Simulation summary

We ran r2SCAN meta-GGA on CsZr11Al3Sb2 in P4/mmm and found that its V/N is 25.0 Å³ per atom.
When ScClF₂ in P4/mmm is calculated with HSE06+D3, the V/N is 21.7 Å³ per atom.